Simulation summary

1. Cl occupying Al sites at the coincidence-lattice interface of RuAl(110) against Ti-terminated TiN(111), area per solute 1.64 nm², supercell with 13:21 surface cells, rotation angle 11.3°, in-plane strains in TiN of 1.7% and -1.2%: r2SCAN meta-GGA (remark: not checked against measurements; an idealized interface, with no sites tried inside the TiN; a lower, rearranged form isn't counted; the conductor would break within itself first) E_seg^FS, substitutional solute from bulk RuAl to the RuAl fracture surface (negative = bound) -3.78 eV